Simulation summary

unmodified RuO2 (110) surface, ordered monolayer of C6H6O (R-OH → RO* + H*, R = phenyl, H* on a surface anion), packing density 2.55 molecules/nm², 1 per supercell by rev-vdW-DF2 (remark: not checked against measurements; r2SCAN+rVV10's magnetism here may be an artefact) -> bare-surface work function Φ0 5.68 eV
a-GaZnO (Ga:Zn = 5:1), O atom (bonded to 3 Ga; 1.68 Å from the defect) at interstitial H (charge +1; as a hydroxyl; nearest metals Ga at 2.3 Å, Ga at 2.4 Å, Ga at 2.7 Å, Ga at 2.9 Å and Ga at 3.0 Å) by LAK on r2SCAN geometries (remark: such values missed their lab check; a learned potential made the glass) -> C_Q (e²qQ/h) of ¹⁷O 3.63 MHz
alpha-Al2O3 (R-3c), C on O's site next to Ge on Al's site, charge 0, spin 1/2, about C1 symmetry, nucleus: C with 1 Ge at 1.83 Å and 3 Al at 1.91 to 2.03 Å, part of the defect and with the most spin by r2SCAN on HSE06 geometries (remark: in a test radical the isotropic part was over 25% off the all-electron value) -> isotropic HFCC for ¹³C 99.7 MHz, ¹³C anisotropic hyperfine parameter b (A∥ = a + 2b) 68.4 MHz
N/Cl anion-codoped Pca21 ZrO2, N on 1.56% and Cl on 1.56% of the anion sublattice, relaxed lattice, Zr32O62NCl simulation cell by r2SCAN+rVV10 (remark: not checked against measurements) -> isotropic aggregate bulk modulus, (KV + KR)/2 206 GPa, shear modulus G (VRH) 106 GPa
reactant complex of the gas-phase oxidative addition CuCp + HCl → CuHCpCl, singlet spin state by r2SCAN-D4//ωB97X-D3(BJ) (remark: not checked against measurements) -> enthalpy change from the free reactants at 298 K -87.1 kJ mol⁻¹
rhombohedral diantimony tritelluride (R-3m), Sb-site K (K_Sb), growth conditions chosen to minimise the dopant's formation energy, chemical potentials of -2.08 eV (K) and -0.27 eV (Sb) referenced to the elements by r2SCAN+rVV10 with HSE06 band edges + a hydrogenic model with r2SCAN's band mass (remark: an unsure finite-size correction; not checked against measurements) -> defect formation energy at the valence band maximum (q = 0) 0.66 eV, defect formation energy at the valence band maximum (q = -1) 0.66 eV
non-crystalline Ga2O3, O atom (bonded to 3 Ga; 3.27 Å from the defect) at an O vacancy holding one H (charge -1; as H on metal; the missing O was bonded to 3 Ga; nearest metals Ga at 1.5 Å, Ga at 1.7 Å, Ga at 2.0 Å, Ga at 3.1 Å and Ga at 3.3 Å) by LAK on r2SCAN geometries (remark: such values missed their lab check; a learned potential made the glass; metals trap two of the electrons) -> C_Q (e²qQ/h) of ¹⁷O 6.12 MHz
single NO molecule on a free-standing h-BN monolayer containing a ten-atom hole of two fused rings, with one H on each of its 8 rim atoms, the relaxed defect's two sides differ, and one is called the upper, in its physisorption well on the upper side on the way in by HSE06-D3(BJ) on r2SCAN+rVV10 geometries -> total magnetic moment μ_tot (spin contribution) 1 Bohr magnetons, calculated electronic bandgap at the Gamma point (periodic sheet, 94 atoms) 2.85 eV
RuTi (Pm-3m), Zr impurity, element-rich limits at μi = μi(pure element) or where a vacancy formation energy reaches zero, other compounds neglected by PBEsol on r2SCAN geometries (remark: the same calculation in r2SCAN missed its lab check; may not be converged with the cell's size; this route is in doubt) -> equilibrium activation energy Q for diffusion via Ru vacancies in the Ru-rich limit, measured from its lowest-energy site 10.19 eV, Q (V_Ru mechanism, equilibrium, Ti-rich, from the most stable site) 5.66 eV
amorphous HfO2 with 6.7 F atoms/nm², C atom (bonded to 3 C and Ru; one of 2 alike) of intact adsorbed Ru(EtCp)2, coverage = 0.84/nm2 by r2SCAN+rVV10 (remark: one small patch, and a learned potential made the glass; the surface is metastable, as it has a lower form) -> lower end of the C–C bond-length range 1.43 angstrom, C-C bond length (max) 1.50 angstrom, bonded C–Ru distance 2.17 angstrom, vertical position with respect to the top non-H surface atom prior to adsorption 2.2 angstrom
C_ad on NiSi(010) (mixed Ni/Si termination), cell axes with b < a < c, 1.7 C/nm², most stable site by r2SCAN+rVV10 on rescaled rev-vdW-DF2 geometries (remark: the same calculation in rev-vdW-DF2 missed its lab check on pure metals) -> C adatom binding energy (gas reference: CH4 − 2 H2, exothermic negative) 1.83 eV
clean Ni(111) single-crystal surface, ordered monolayer of the carboxylic acid C13H10O2 (R-COOH → RCOO* + ½ H2, R = biphenyl-4-yl), packing density 4.81 molecules/nm², 2 per supercell by rev-vdW-DF2 (remark: this kind of calculation missed its lab check; such tilts were far too large) -> avg. tail tilt vs. surface normal 2 °
α-cristobalite SiO2(101) with 4.9 single silanols per nm², band of the bend of OH bonded to Si (the higher in wavenumber of 2 such; one mode per cell) at the reacting site after the step Ru(chd)(CO)3 → Ru(chd)(CO)2* + CO (chd = 1,3-cyclohexadiene), 1.6 nm² cell by r2SCAN+rVV10 (remark: the product may have lower forms) -> fraction of the band's vibrational character from the assigned motion 76 %
a-InZnO (In:Zn = 1:1), In atom (bonded to 5 O; 3.09 Å from the defect) at interstitial H (charge -1; as H on metal; nearest metals In at 1.8 Å, Zn at 2.6 Å, In at 3.1 Å, Zn at 3.1 Å and Zn at 3.1 Å) by HSE06 on r2SCAN geometries (remark: such values missed their lab check, which had only other elements; a learned potential made the glass; usually not the lowest form at this charge) -> C_Q(¹¹⁵In) 224 MHz
gas-phase oxidative addition Rh(EtCp)(CO) + CH3OH → RhH(CH3O)(EtCp)(CO) by transition-state theory with Eckart tunneling on PBE0-D3(BJ)//ωB97X-D3(BJ) (remark: the same calculation in ωB97M-V missed its lab check on rates; may be far slower at low pressure) -> log10 of the high-pressure-limit rate constant (cm³ molecule⁻¹ s⁻¹) at 100 °C -15.9, log10 of the high-pressure-limit rate constant (cm³ molecule⁻¹ s⁻¹) at 200 °C -15.8, log10 of the high-pressure-limit rate constant (cm³ molecule⁻¹ s⁻¹) at 300 °C -15.6, log10 of the high-pressure-limit rate constant (cm³ molecule⁻¹ s⁻¹) at 400 °C -15.5
the reaction Ir(C2H4)2(acac)(g) + 7 NH3(g) → Ir(s) + 7 HCN(g) + 2 CO(g) + 29/2 H2(g), acac: acetylacetonate by rev-vdW-DF2 (remark: this method missed its lab check, putting depositions too far uphill) -> reaction energy (electronic) 17.46 eV, thermodynamic driving force as ΔG of reaction at 200 °C, each gas at 1 bar 4.17 eV, thermodynamic driving force as ΔG of reaction at 300 °C, each gas at 1 bar 2.11 eV, thermodynamic driving force as ΔG of reaction at 400 °C, each gas at 1 bar 0.01 eV
monolayer MoSe2 with an adsorbed Al_2 cluster, most stable configuration found, no reaction with the surface by HSE06+D3(BJ)//r2SCAN+rVV10 (remark: the same calculation in r2SCAN+rVV10 missed its lab check) -> Eb/n relative to isolated adatoms (positive = attractive) 0.03 eV, energy to remove one atom from the cluster as an isolated adatom 0.06 eV, binding energy per atom relative to free atoms (positive = bound) 1.69 eV
rhombohedral germanium(II) telluride, Au interstitial defect (Au_i) by r2SCAN+rVV10 with HSE06 band edges (remark: a lower state may be missing; this method missed its lab check) -> lowest stable defect charge state -1 e
Hf/W(211) (single adatom) by transition-state theory on PBEsol (remark: the same calculation in r2SCAN+rVV10 missed its lab check on barriers) -> single-path hopping rate in the most favorable direction at 25 °C 320 s⁻¹, single-path hopping rate in the most favorable direction at 100 °C 29000 s⁻¹, single-path hopping rate in the most favorable direction at 250 °C 5.1e+06 s⁻¹, single-path hopping rate in the most favorable direction at 400 °C 8.9e+07 s⁻¹
glassy GeS2, reaction S-S + CH3OH → S-OCH3 + H-S of one molecule with one S-S bond, at one 2.06 Å bond picked for a low transition state, with the attacked S bonded to 1 S and 1 Ge, and the leaving S to 1 S and 1 Ge at an angle of 100° to the bond, with the molecule beside it, before it reacts by r2SCAN+rVV10 (remark: a learned potential made the glass) -> QTAIM charge of the attacked S center -0.32 e, Bader charge q(S) of the leaving atom -0.31 e, AIM charge on the oxygen atom from the reactant molecule -1.16 e, partial charge (Bader) on the transferred H 0.61 e
monoclinic ZrO2 (P21/c), La on Zr's site next to a vacancy of O, charge -2, spin 1/2, on the O site with 3 Zr at a mean 2.09 Å, about C1 symmetry, nucleus: Zr with 6 O at 2.05 to 2.35 Å, 3.31 Å from the atom with the most spin by DD-PBE0 on HSE06 geometries (remark: hardly checked against measurements for such a metal; the orbital term is left out, and may be large; the isotropic part lacks core polarization) -> Zr-91 spin-dipolar hyperfine constant A_dip (A∥ = A_iso + 2A_dip) 2.99 MHz
second transition state in the aqueous cleavage of the Si-O bond of Si(C6H5)(OH)2-OSiH3 (a cluster model of a low-k film or a silane's monolayer) by HF2⁻, 3 further explicit waters, etchant at 1 mol/L, associative path; at this point: H transfer by ωB97M-V/SMD//B3LYP-D4 -> Si–O(leaving group) Wiberg bond index 0.41, charge of the central Si in Knizia's intrinsic atomic orbital scheme 1.82 e, IAO charge q(O) of the leaving atom -0.91 e
reaction Ru(CH2CHCHCH2)(CO)3(g) + 3/8 (CH3)3CNH2(g) → Ru(s) + 11/8 CH2CHCHCH2(g) + 3/8 CH3CCH(g) + 3/2 CO2(g) + 3/8 HCN(g) by ωB97M-V with measured sublimation enthalpies (remark: this method missed its lab check) -> ΔH_rxn(298 K) 0.84 eV
ligand-exchange pathway from SiF4 + BBr3 to SiBrF3 + BBr2F in the gas phase by CCSD(T)//ωB97X-D3(BJ) (remark: not checked against measurements) -> ΔH of reaction at 298 K 4.4 kJ mol⁻¹